Simulation summary

Task: estimate the GGA-PBE result for the double perovskite barium yttrium tantalate (110) surface in Fm3̄m, no. 225 (11.9-Å-thick slab) (remark: doubtful: it includes the strain energy of another functional's geometry).
Answer: E_surf 1.34 J/m2

Task: estimate the PET-MAD-S 1.6 (machine-learned potential) result for the Ag1 Co2 Na1 O4 (010) surface in C2/m, no. 12 (7.2-Å-thick slab).
Answer: E_surf 1.77 J/m2

Task: estimate the RPBE result for the tetragonal zirconia (100) surface (7.2-Å-thick slab) (remark: doubtful: it includes the strain energy of another functional's geometry).
Answer: E_surf 0.79 J/m2
In experiments on ZrO2 (tetragonal, P42/nmc), the mean surface energy is 0.9 J/m² (nanostructure, surface enthalpy, nanocrystalline samples, area from XRD crystallite size, oxide melt solution calorimetry).

Task: estimate the AM05 result for the (11-20) surface of sudburyite (PdSb) in P63/mmc (8.1 Å film) (remark: doubtful: it includes the strain energy of another functional's geometry).
Answer: E_surf 0.84 J/m2

Task: estimate the PET-OMAD-S (machine-learned potential) result for the Ga1 In2 N3 (100) surface in Cmc2₁, no. 36 (10.4-Å-thick slab).
Answer: E_surf 1.54 J/m2

Task: estimate the TPSS result for the niobium arsenide (110) surface in I4₁md, no. 109 (8.5-Å-thick slab) (remark: doubtful: it includes the strain energy of another functional's geometry).
Answer: E_surf 1.95 J/m2

Q: What does r²SCAN give for the (100) surface of WCrSi4 in C2/m (7.7 Å film) (remark: doubtful)?
A: The E_surf is 2.45 J/m2.

Task: estimate the GGA-PBE result for the zincblende indium phosphide (110) surface (12.5-Å-thick slab) (remark: doubtful: it includes the strain energy of another functional's geometry).
Answer: E_surf 0.59 J/m2
As measured, it has a surface energy of 0.86 J/m² ((110) face, fracture surface energy).

Q: What does GGA-PBEsol give for the ordered Ga₀.₈Al₀.₂As (010) surface in Cm, no. 8 (6.0-Å-thick slab) (remark: doubtful: it includes the strain energy of another functional's geometry)?
A: The E_surf is 0.77 J/m2.

Q: What does SevenNet-l3i5 (machine-learned potential) give for the Ag1 Hf2 (001) surface in I4/mmm, no. 139 (11.8-Å-thick slab)?
A: The E_surf is 2.15 J/m2.

Task: estimate the PET-MAD-S 1.6 (machine-learned potential) result for the Ge2 Ti1 V1 (100) surface in Imm2, no. 44 (6.4-Å-thick slab).
Answer: E_surf 1.76 J/m2

Q: What does DFT-LDA give for the rocksalt titanium nitride (001) surface in Fm3̄m, no. 225 (4.2-Å-thick slab) (remark: doubtful: it includes the strain energy of another functional's geometry)?
A: The E_surf is 1.89 J/m2.